Within PBE, ordered Sn0.4Ge0.6 in No. 166 (+0.8% biaxial strain in the (0001) plane) is found to have a theoretical band gap of 0.00 eV.